Simulation summary

compound  symmetry  system  method  remark  result
La3ScO  Pm-3m, cubic  neutral missing lanthanum atom, 35-atom cell, from the pure elements  PET-OMat-S (machine-learned potential)  -  formation energy 1.9 eV
TiV3O8  Pm  -  r2SCAN+rVV10  -  largest spin moment on one atom 0.839 μB
ordered Cd0.125Hg0.875S0.375Te0.625  P1, triclinic  neutral missing mercury atom (site 4 of 7), 32-atom cell  HSE06  -  calculated widest gap near the Fermi level 0.334 eV; calculated gap between filled and empty levels 0.000 eV
SrCaRh2Ge2  P4mm  Pb substituting for Ge (site 2 of 2), 25% Pb  r2SCAN+rVV10  -  density of states within about 0.4 eV of the Fermi level 0.573 states/eV per atom
Ti2IrRh5  I4/mmm, tetragonal  -  PBEsol  -  density of states within about 0.4 eV of the Fermi level 0.863 states/eV per atom; energy of mixing from TiIr3 and TiRh3 in the Pm-3m structure -2.256 meV/atom
BaGaSnSb3  P21/m, monoclinic  -  PET-OMAD-S (machine-learned potential)  doubtful: it relaxed to a cell whose proportions differ from the given one's by over 8%  lowest optical phonon at the zone centre (negative if imaginary) 31.03 cm⁻¹
Bi2STeI2  Pm, monoclinic  two-dimensional structure, 2 layers  r2SCAN+D3(BJ)  -  calculated band gap 1.4 eV
Sc2Te3  C2/m  (010) surface, 6.1 Å film  PBEsol  -  electron affinity 4.3 eV